Computed values

In1 N5 Sc2 Y2 (R3m) by GGA-PBEsol (remark: doubtful: it includes the strain energy of another functional's geometry) → enthalpy of formation -1.51 eV/atom
I-AuBr (I41/amd) by SevenNet-0 (machine-learned potential) → enthalpy of formation -0.21 eV/atom [experiment: AuBr (phase not stated): formation enthalpy = -0.0726 eV/atom (298 K)]